Calculated properties

RbKCd2Cl4Br2 [I4/mmm]; LDA; hole effective mass (harmonic mean over directions) 0.450 m_e; G_H 15.01 GPa; Young's modulus (Voigt–Reuss–Hill average) 39.67 GPa; highest Γ-point phonon frequency of the simulation cell 287.6 cm^-1; Poisson's ratio from the Hill-averaged bulk and shear moduli 0.322; longitudinal sound speed in the polycrystalline material 3.864 km/s
VRhBa2O6 [Fm-3m]; r2SCAN (remark: doubtful); hole effective mass (harmonic mean over directions) 2.179 m_e